Computed values

PBEsol predicts that TaNi2Si3 (space group P-4m2) has a lowest q = 0 optical phonon frequency ν_opt (minus sign if imaginary) of 144.8 cm^-1.